Si0.83La0.1Al0.07O0.555N0.906 glass by DFT (r2SCAN) (remark: a learned potential made the glass) → static dielectric constant 9.75
amorphous Al68Si32 oxide by a learned potential → density 2.676 g/cm³, number density 79.55 atoms/nm³, mean coordination of the cations 4.282
53.8Ta2O5–29.2TiO2–16.9SiO2 glass (mol%) by DFT (r2SCAN) (remark: a learned potential made the glass) → static dielectric constant 16.5
Ge31Sb27Te42 glass by r2SCAN with HSE06's shift (remark: a learned potential made the glass) → refractive index at 1550 nm 5.252